DFT results

DFT-r2SCAN predicts that trigonal Ga3InAs3Sb (P3m1) has a c44 of 29.40 GPa, a Poisson's ratio from the Hill-averaged bulk and shear moduli of 0.259, an empirical Vickers hardness estimate of 5.291 GPa, a polycrystalline longitudinal sound velocity of 4.461 km s⁻¹, a S-wave velocity of the polycrystalline material of 2.545 km s⁻¹ and a Debye temperature from elastic constants of 285.2 K.